Calculated properties

r2SCAN+rVV10 gives the band of the Ge-O stretch of O bonded to Ge and Hf (mixed with the Hf-O stretch of O bonded to Ge and Hf; one mode per cell) at the reacting site after the step O-H* + HfCl4 → O-HfCl3* + HCl on Ge(100)-(2×1), with one OH and one H on each dimer, and every OH on the same side of the row (1.3 nm² cell) (remark: not checked against measurements; the product may have lower forms) an absolute IR intensity A per cell (E-field perpendicular to the surface) of 1.0 km/mol. vdW-DF2 predicts that C2H4 adsorbed on bare TiN(111), ending in Ti (coverage 1.08 per nm², reacted: split into C2H2 (on Ti) and 2 × H (on Ti), 2 C-H bonds opened) (remark: the same calculation in r2SCAN+rVV10 missed its lab check; other products may be lower) has a reactive adsorption energy from the gas (negative if exothermic) of -4.19 eV. DFT (r2SCAN) gives Cl at an interstitial site in tetragonal WSi2 (I4/mmm) (most stable position, Cl coordination: 2 W + 6 Si) a QTAIM atomic charge q(Cl) of -1.19 e and a V_Bader(Cl) of 13.6 Å^3. RPBE gives diffusion of the pair of substitutional Nb and a vacancy on Ni sites in bulk CsCl-type NiAl (remark: not checked against measurements) a migration energy (Em) of 2.35 eV. r2SCAN-D4/SMD//B3LYP-D4 predicts that the aqueous cleavage of the Si-C bond of Si(OH)-CH2 at a corner of the cage Si4(CH2)6, whose other corners bear H (a cluster model of SiC) by water (explicit solvation +3 H2O, pure water, dissociative mechanism) (remark: this method missed its lab check) has a Δ‡G at 25 °C (greatest increase from the reactants or any preceding local minimum) of 182.8 kJ mol⁻¹ and a log10 k (Eyring, per bond, k in s⁻¹, 25 °C, pure water) of -19.2. DFT (r2SCAN) gives an O atom (bonded to 1 In, 1 Ga and 1 Zn at 1.92 to 2.05 Å) in amorphous In-Ga-Zn-O (In:Ga:Zn = 1:3:2) (pristine structure from quench run 8) (remark: such values missed their lab check; a learned potential made the glass) a ¹⁷O quadrupole coupling C_Q (eQV_zz/h) of 3.57 MHz and a quadrupolar asymmetry of 0.72. rev-vdW-DF2 gives W(100) with one W atom 3.1 Å below the surface replaced by H (vacancy formation included, H at the side of the vacancy) a Δz of H from the topmost clean-surface atoms (positive outward) of -4.34 Å, a deviation of the hydrogen atom from the regular lattice position of 1.27 Å, a d_min(H–W) of 1.88 Å, an AIM atomic charge q_H of -0.35 e and a greatest distance moved by a host atom of 0.11 Å. DFT (r2SCAN) predicts that a Ga atom (bonded to 4 O; 2.48 Å from the defect) at interstitial H (charge -1; as H on metal; nearest metals Zn at 1.6 Å, Zn at 1.7 Å, Ga at 2.5 Å, Zn at 2.5 Å and Ga at 3.0 Å) in amorphous In-Ga-Zn oxide (In:Ga:Zn = 2:1:3) (remark: such values missed their lab check; a learned potential made the glass; usually not the lowest form at this charge) has a ⁷¹Ga quadrupole coupling C_Q (eQV_zz/h) of 15.9 MHz and a quadrupolar asymmetry of 0.55. DFT (r2SCAN) gives the 13 non-hydroxyl O atoms (those within 4 Å of the defect) at interstitial H (charge +1; as a hydroxyl; nearest metals Ga at 2.4 Å, Zn at 2.6 Å, Ga at 2.6 Å, Zn at 3.1 Å and Ga at 3.1 Å) in amorphous Ga-Zn oxide (Ga:Zn = 5:1) (remark: not checked against measurements; a learned potential made the glass; includes a lasting rearrangement of the glass; without the cell's charged background, about 0.2 eV higher per unit of positive charge) an average defect-induced change in the initial-state O 1s binding energy of the same atoms of 0.15 eV. DFT (r2SCAN) gives Mn replacing Ir in cubic IrAl (Pm-3m) a QTAIM atomic charge q(Mn) of -1.15 e, a Mn magnetic moment of 0 μB, a trace of the relaxation volume tensor of -3.9 Å^3, a minimum Mn-Al distance of 2.51 Å and a minimum Mn-Ir distance of 3.01 Å. r2SCAN ΔSCF predicts that the O atom (of those within 4 Å) whose 1s level changes most at an O vacancy (charge 0) in amorphous In-Ga-Zn-O (In:Ga:Zn = 3:1:2) (remark: not checked against measurements; a learned potential made the glass; some sites may ionize in a larger cell; some sites include a lasting rearrangement of the glass) has a mean shift in O 1s core-electron binding energy (ΔCEBE) across 24 sites, measured from the oxygen average in the defect-free film of 0.03 eV, an O 1s core-level binding energy shift relative to the O average in the defect-free film (minimum over 24 sites) of -0.52 eV, an O 1s core-level binding energy shift relative to the O average in the defect-free film (maximum over 24 sites) of 0.72 eV, a 1σ of the O 1s CLS (N = 24 sites) of 0.36 eV, a ΔBE(O 1s) vs. the defect-free film's O mean, avg. of the 5 sites bonded to 3 In + 1 Zn of -0.27 eV and an average O 1s binding energy shift of the 5 O atoms coordinated by 1 In, 1 Ga and 2 Zn, with respect to the O average in the defect-free film of 0.22 eV. hybrid DFT (HSE06) gives C on O's site next to Mg on Ga's site in β-Ga2O3 (C2/m) (charge 0, spin 1/2, on the O site with 3 Ga at a mean 1.91 Å and the Ga site with 6 O at a mean 2.00 Å, about C1 symmetry) a spin population summed over all C atoms of 0.71 electrons, a spin population summed over all Ga atoms of 0.04 electrons, a spin population summed over all Mg atoms of 0.03 electrons and a spin population summed over all O atoms of 0.22 electrons. DFT (PBEsol) gives diffusion of the interstitial N along the coincidence interface of RuAl(110) with N-terminated TiN(111) (surface cell ratio 13:21, misorientation 11.3°, ε1 = 1.7% and ε2 = -1.2% in TiN) (remark: the same calculation in r2SCAN missed its lab check; an idealized interface) a migration barrier along [001] of 1.87 eV, a migration barrier along [1-10] of 1.87 eV, a minimum migration barrier over directions, relative to the bulk value of 0.07 eV and a migration barrier in the easiest direction minus the bulk's, plus the segregation energy of -0.18 eV. CCSD(T)//ωB97X-D3(BJ) predicts that the gas-phase dissociative ionization e⁻ + BMe2(OSiMe3) → BMe2⁺ + OSiMe3 + 2 e⁻ (remark: not checked against measurements) has a thermodynamic threshold (T = 0 K) of 12.57 eV. r2SCAN on r2SCAN+rVV10 geometries gives the adsorbed product of the step O-H* + AlEt3 → O-AlEt2* + C2H6 on amorphous Ta2O5 with 4.7 OH per nm² (coverage 0.79 per nm²) (remark: one small patch, and a learned potential made the glass; the surface is metastable, as it has a lower form; the product may have lower forms) an adsorption-induced vacuum level shift ΔE_vac (relative to the surface without adsorbate) of 0.47 eV. r2SCAN on r2SCAN+rVV10 geometries gives reacted SiMe3Cl (split into C3H7Si (on Ti), 2 × H (on Ti) and Cl (on Ti)) on bare Ti(0001) (coverage 0.84 per nm²) (remark: other products may be lower) a work function (WF) of the surface with the adsorbed species of 3.81 eV. r2SCAN+rVV10 gives the etch step (*N)2(*NH)SiH + HF(g) + HF(g) → (*N)2(*NH)SiF + HF(g) + H2(g) (HF replacing H, with a second HF as the proton's relay) on β-Si3N4(0001) surface with 6.0 Si-H and 6.0 NH groups per nm² (in-plane cell area of 1.50 nm²) (remark: not checked against measurements) a co-adsorption energy of the two reactant molecules (negative if bound) of -1.05 eV, an E(separated products) − E(separated reactants) of -1.62 eV, an energy change on forming the adsorbed products from the separated reactants of -2.08 eV and a total desorption energy of the two gaseous products of 0.45 eV. hybrid DFT (HSE06) predicts that an In dangling bond (backed by two As and two O) with added Cl near the interface of Al2O3 on In-terminated InAs(001) (interface 1 (cation-terminated upper (001) face of InAs under Al2O3), 1.0 Å into InAs) (remark: one site in one model; the site was built around H, so may be tight; a lower structure may be missing; the passivant also bonds to other atoms; includes a wider rearrangement of the stack; not checked against measurements) has a Cl BE w.r.t. isolated atom (Fermi level at InAs VB maximum, positive = bound) of 1.01 eV, an energy gain on capture of a neutral Cl atom from vacuum (Fermi level at the centre of the InAs gap, positive if exothermic) of 1.14 eV and a binding energy relative to an isolated Cl atom with the Fermi level at the conduction band minimum of InAs (positive = bound) of 1.26 eV. r2SCAN+rVV10 gives t-phase Hf0.75Zr0.25O2 (space group P42/nmc) with 3.12 cation% Si (0 GPa, Hf23Zr8SiO64 quasirandom supercell, single configuration) (remark: the tetragonal cell is distorted, and is tetragonal only on average; the atoms moved further after the cell was relaxed, which leaves some stress) an effective coordination number of Si of 4.0, an average length of bonds to Si of 1.664 Å, an effective coordination number of Hf of 6.5, an average length of bonds to Hf of 2.123 Å, an effective coordination number of Zr of 6.7 and an average length of bonds to Zr of 2.149 Å. r2SCAN+rVV10//rev-vdW-DF2 gives AlH3(N(CH3)3) adsorbed on Ru(0001) precovered with 3.1 Me-amd per nm² (1.59 nm² cell, Me-amd: N,N'-dimethylacetamidinate) (remark: a rough estimate, and no saddle) an energy barrier for the molecule to penetrate the adlayer, relative to the gas phase of -0.03 eV. HSE06-D3(BJ)//r2SCAN+rVV10 predicts that the reaction SiHCl* → SiCl* + H* (decomposition of an adsorbed fragment; the group's H moves to a surface Ge atom that is bonded to its site) bridging neighbouring atoms of two dimers in one row (Ge and Ge) on otherwise clean 1 ML Ge/Si(001)-(2×1) (surface supercell of 2.36 nm²) (remark: r2SCAN+rVV10 missed its lab check on barriers; the reference surface relaxed to a lower form) has an activation energy Ea of 1.03 eV. ωB97M-V//r2SCAN+rVV10 predicts that the ligand transfer F* + HI → I* + HF, which hands I to a top Ga atom (originally bonded to 5 F) on GaF3(01-12) at its fivefold site (2.01 nm² cell) (remark: r2SCAN+rVV10 missed its lab check on barriers; a barrierless path may exist; a lower path may exist; the product has a lower form; the saddle may be that of another motion) has an effective activation energy Ea,eff (largest uphill climb from any state to a later one, desorption included) of 1.42 eV. DD-PBE0 on HSE06 geometries gives the complex formed by Cl replacing C and Sc replacing Si in 4H-SiC (4H polytype, charge +1, spin 1/2, on the quasi-cubic site of C and the quasi-cubic site of Si, about Cs symmetry, nucleus: C with 4 Si at 1.87 to 1.89 Å, 3.1 Å from the atom with the most spin) an A_iso(¹³C) of 29.5 MHz, a dipolar part of the ¹³C hyperfine interaction, (A∥ − A_iso)/2 of 1.42 MHz and a Voronoi spin population of the atom of 0.027 electrons. harmonic transition-state theory on rev-vdW-DF2 gives Si3H8* → SiH3SiHSiH3* + H* on the Ni-terminated (100) surface of δ-Ni2Si (b < a < c setting) with 2.9 CH2CHCH2/nm² preadsorbed (A = 1.05 nm²) (remark: this method missed its lab check on clean surfaces' barriers; the layer rearranges into a higher form than its reference, and a lower one may exist) a log10 of the reactive sticking coefficient at 300 °C, neglecting site blocking by the layer of 0.0.